Computed values

Calculations on C on O's site next to La on Hf's site in monoclinic HfO2 (space group P21/c) (on the O site with 4 Hf neighbours at a mean 2.20 Å, net spin 1 μB at charge 0 and 0 μB at charge -1) with r²SCAN (remark: the host also self-traps holes; such energies were too low in their lab check) yield a vertical emission energy if radiative (hole capture at charge -1) of 1.42 eV and a vertical photoionization energy (hole release from charge 0) of 3.55 eV.
With binary-encounter-Bethe (BEB) theory on G0W0 levels//ωB97X-D3(BJ), we obtain for gaseous 1,4-C6H4(NH2)2 (name: 1,4-diaminobenzene) (remark: not checked against measurements) a total electron-impact ionization cross section at 8 eV of 0.200 Å², a total electron-impact ionization cross section at 10 eV of 0.870 Å², a total electron-impact ionization cross section at 12 eV of 1.90 Å², a total electron-impact ionization cross section at 15 eV of 3.99 Å², a total electron-impact ionization cross section at 20 eV of 7.99 Å² and a total electron-impact ionization cross section at 30 eV of 13.9 Å².
With LAK on r2SCAN geometries, we obtain for an O atom (bonded to 4 Zn; to 1 Ga and 2 Zn without the defect; 3.64 Å from the defect) at interstitial H (charge -1; as a hydroxyl; nearest metals Ga at 2.4 Å, Ga at 2.5 Å, Zn at 2.8 Å, Ga at 2.8 Å and Zn at 3.3 Å) in amorphous Ga-Zn-O with Ga:Zn = 1:2 (remark: such values missed their lab check; a learned potential made the glass; it may ionize in a larger cell; metals trap two of the electrons, and in HSE06 such forms are almost never as stable as charge +1; includes a lasting rearrangement of the glass) a quadrupole coupling C_Q of ¹⁷O of 2.77 MHz.
With HSE06 on r2SCAN geometries, we obtain for an O atom (bonded to 1 In and 2 Zn; to 1 In and 3 Zn without the defect; 3.22 Å from the defect) at an O vacancy with one H 3.8 Å away (charge -1; as H on metal; the missing O was bonded to 1 Ga and 2 Zn; the metals nearest to the vacant site are In at 1.6 Å, In at 1.8 Å, Zn at 1.9 Å, Zn at 3.5 Å and In at 3.6 Å) in amorphous phase of In-Ga-Zn-O with 5:1:3 cation stoichiometry (remark: such values missed their lab check; a learned potential made the glass; it may ionize in a larger cell; metals trap two of the electrons, and in HSE06 such forms are almost never as stable as charge +1; the sign means little, as η is near 1) a quadrupole coupling C_Q of ¹⁷O of 4.57 MHz.